Simulation summary

We ran r²SCAN+SOC on a neutral germanium interstitial (Ge_i) in Mg4BaGe2Si in P4/mmm, no. 123 (supercell size: 32 atoms, reference: pure elements) and found that its energy of formation is 1.43 eV.
We ran rMS-RPBEl on BaMnRuP2 in I-4m2 (remark: doubtful: it includes the strain energy of another functional's geometry) and found that its ΔEf is -0.79 eV atom⁻¹.
When Ti2SSe2Te in Pm is calculated with rev-vdW-DF2, the calculated bandgap energy is 0.00 eV.
We ran r²SCAN on Pd6PtMo2 in C2/m, no. 12 and found that its density of electronic states g(E) within roughly 0.2 eV on either side of the Fermi level is 0.892 states/eV per atom.